An In atom (neighbours O at 2.05, 2.07, 2.11, 2.15 and 2.17 Å; nearest metal Zn at 3.05 Å; 3.72 Å from the defect) at interstitial H (charge 0; as H on metal; nearest metals Zn at 1.8 Å, In at 2.7 Å, In at 3.0 Å, Zn at 3.4 Å and Zn at 3.5 Å) in low-density a-InGaZnO4 (ρ = 5.24 g/cm³) was studied in LAK on r²SCAN geometries (remark: a learned potential made the glass; this form is never the stable one in HSE06), where its atomic s spin population ρs in the PAW sphere equals -0.002 electrons, its p contribution to the atom's net spin in its projector augmented-wave (PAW) sphere equals -0.001 electrons and its d-projected spin population within the atomic PAW sphere equals 0.001 electrons. The reaction SbH* → Sb* + H* (decomposition of an adsorbed fragment; the group's H moves to a surface Si atom that is two bonds from its site) bridging the two atoms of one dimer (Si and Si) on clean Si(001)-(2×1) apart from the reaction site (2.36 nm² supercell) was studied in RPBE//r²SCAN+rVV10 (remark: not checked against measurements), where its energy of the products relative to the reactants equals -0.40 eV. Within HSE06-D3(BJ)//r²SCAN+rVV10, the reaction O-Hf(NEtMe)3* + N2H4 → O-Hf(NEtMe)2(NHNH2)* + HNEtMe (co-reactant's ligand exchange; following O-H* + Hf(NEtMe)4 → O-Hf(NEtMe)3* + HNEtMe; the grafted Hf is bonded to one O and one OH of the surface) on hydroxylated (101) surface of α-cristobalite SiO2, 4.9 OH nm⁻², all single silanols (1.63 nm² supercell) (remark: r2SCAN+rVV10 missed its lab check on barriers; a barrierless path may exist; a higher saddle may lie on the way; a lower path may exist; other bonds change too) is found to have a reverse barrier height with respect to the products in their adsorbed state of 1.45 eV. A N(O)-C(O) pair in monoclinic gallia (lowest-energy configuration for each charge state) was studied in HSE06 (remark: not checked against measurements), where its defect level E(+3/+1) − Ev, hydrostatic strain with ΔV/V₀ = -1.5% equals 2.389 eV, its defect level E(+3/+1) − Ev, hydrostatic strain with ΔV/V₀ = +1.5% equals 2.463 eV, its thermodynamic transition level ε(+3/+1) relative to the valence band maximum under -2% biaxial strain in the (001) plane equals 2.415 eV, its thermodynamic transition level ε(+3/+1) relative to the valence band maximum under +2% biaxial strain in the (001) plane equals 2.348 eV, its defect level E(+3/+1) − Ev, uniaxially stressed along [100] to -1% strain equals 2.436 eV and its defect level E(+3/+1) − Ev, uniaxially stressed along [100] to +1% strain equals 2.415 eV. the reaction RuO(hfac)* → Ru(hfac)* + O* on Ru(0001) (hfac: hexafluoroacetylacetonate) was studied in RPBE//rev-vdW-DF2, where its activation barrier relative to the adsorbed reactant equals 0.50 eV. The reaction O-H* + O-HfCl3* → (O)2HfCl2* + HCl (later ligand exchange; following O-H* + HfCl4 → O-HfCl3* + HCl; the grafted Hf is bonded to two O and one OH of the surface) on monoclinic ZrO2(001) with a bridging hydroxyl coverage of 7.5 OH/nm² (1.07 nm² supercell) was studied in transition-state theory on r²SCAN+rVV10 (remark: this method missed its lab check on barriers; a lower path may exist; the products lie above the transition state; the saddle may be that of another motion), where its log10[k(100 °C)/s⁻¹] equals -12.4, its log10[k(200 °C)/s⁻¹] equals -6.9, its log10[k(300 °C)/s⁻¹] equals -3.3 and its log10[k(400 °C)/s⁻¹] equals -0.8. Within RPA@r²SCAN on r²SCAN+rVV10 geometries, the polar o-phase of HfO2 (Pca2₁) (pinned to the (001) surface mesh of the polar phase at +3% biaxial strain, own lowest-energy film orientation) (remark: not checked against measurements) is found to have a ΔE vs. polar Pca21 film of -24.7 meV per formula unit. Within detailed balance with unit sticking on rev-vdW-DF2, BH2N(CH3)2 adsorbed on Mo(111) (remark: this method missed its lab check on binding energies) is found to have a log10 of the rate constant for desorption in s⁻¹ at 200 °C of -2.9, a log10 of the rate constant for desorption in s⁻¹ at 300 °C of 0.6 and a log10 of the rate constant for desorption in s⁻¹ at 400 °C of 3.1. Within CCSD(T)//ωB97X-D3(BJ), the gas-phase dissociative ionization e⁻ + SbMe2(NCO) → SbMe2⁺ + NCO + 2 e⁻ (remark: not checked against measurements) is found to have a reaction threshold energy from thermochemistry at 0 K of 11.05 eV.